First-principles data

LAK on r2SCAN geometries run on amorphous-phase InGaZnO4, Ga atom (bonded to 6 O at 1.94 to 2.18 Å), defect-free, quenched sample 7 (remark: such values missed their lab check; a learned potential made the glass) finished: quadrupole coupling C_Q of ⁷¹Ga = 13.3 MHz